According to r2SCAN, Al on the Ni sublattice at the Σ7 (321)[-111] symmetric tilt GB of CsCl-ordered NiAl (on an Ni site 0.5 Å from the boundary plane, one antisite atom per 0.92 nm²) (remark: not checked against measurements) has a solute segregation energy, referenced to a substitutional site in bulk NiAl (negative values favour segregation) of -0.52 eV.